{"compound": "cubic HfO2", "space_group": "Fm-3m", "method": "r2SCAN meta-GGA", "remark": "doubtful: it includes the strain energy of another functional's geometry", "energy difference ΔE with respect to the P21/c phase [meV atom⁻¹]": 99.99}
{"compound": "c-zirconium oxide", "method": "optB86b-vdW", "remark": "doubtful: it includes the strain energy of another functional's geometry", "energy difference ΔE with respect to the P21/c phase [meV atom⁻¹]": 48.49}